Q: What does MACE-MPA-0 (machine-learned potential) give for Zr4C2TeSe (P-6m2)?
A: The bulk modulus is 150 GPa.